Simulation summary

Li2AcPuF8 (I-4) by r2SCAN => distance to the next valence band of its spin 0.32 eV
Ca2TiRh5B2 (P4/mbm) by r2SCAN => mean Bader basin volume (Ca) 11.2 Å³, mean Bader basin volume (Ti) 10.1 Å³, mean Bader basin volume (Rh) 18.5 Å³, mean Bader basin volume (B) 7.8 Å³
Y5O4(TeO3)2Br3 (C2/m) by r2SCAN => nearest neighbours (Te–O) 1.83 Å, nearest neighbours (Y–O) 2.14 Å, nearest neighbours (Y–Br) 3.04 Å
Pt4Cu3Ge (I4/mmm) by r2SCAN => energy of formation -0.27 eV/atom
Ba2(BO3)Cl (P-3m1) by r2SCAN => electron mass (in the ab plane) 0.55 m_e, electron mass (along c) 0.86 m_e
Bi2Cu2InO4S2 (I4/mmm) by r2SCAN+rVV10 => unscreened plasma energy of free electrons 1.72 eV, least unscreened plasma energy over polarisations 0.31 eV, lowest plasmon 0.99 eV, width of clear window above plasmon 0.81 eV, sunlight absorbed by an opaque piece 75 %, daylight through a 10 nm film 70 %
LaSeS (I4/mmm) by r2SCAN => wavelength (dip in reflectance) 450 nm, reflectance (dip in reflectance) 16 %
NiIrO4 (Cmmm) by r2SCAN+U => volume 10.3 Å³/atom
SrCuIrO5 (C2/c) by r2SCAN => volume 12.7 Å³/atom
Sr3CaH4Br4 (P4mm) by r2SCAN+rVV10 => mean Bader basin volume (Sr) 18.2 Å³, mean Bader basin volume (Ca) 14.1 Å³, mean Bader basin volume (H) 11.4 Å³, mean Bader basin volume (Br) 33.4 Å³
Ca2GeS4 (Ama2) by r2SCAN shifted to the HSE06 gap => refractive index at long wavelengths 2.24, electronic permittivity 5.00, refractive index at 589 nm 2.33, birefringence at long wavelengths 0.055, birefringence at 589 nm 0.061, Abbe number 19
Bi2Ge2Te5 (R3m) by r2SCAN+rVV10 => electrons per atom (filled shells, Bi 6s) 2.0, band centre from the valence band top (filled shells, Bi 6s) -11.52 eV, electrons per atom (filled shells, Bi 6p) 2.6, electrons per atom (filled shells, Ge 4s) 1.8, band centre from the valence band top (filled shells, Ge 4s) -7.55 eV, electrons per atom (filled shells, Ge 4p) 2.2
CsRb2AsF6 (P2_1/c) by r2SCAN => hole mass (along b) 3.7 m_e, hole mass (at 8° from a) 4.8 m_e, hole mass (at 8° from the normal to the ab plane) 7.3 m_e
Cd3AsBrCl2 (Pm) by r2SCAN+rVV10 => volume 30.0 Å³/atom
ScIr2Zn (P4/mmm) by r2SCAN => states at the Fermi level 0.30 per eV per atom
KIn3S5 (C2/m) by r2SCAN => electron mass (along b) 0.21 m_e, electron mass (at 6° from c) 0.24 m_e, electron mass (at 6° from the normal to the bc plane) 0.34 m_e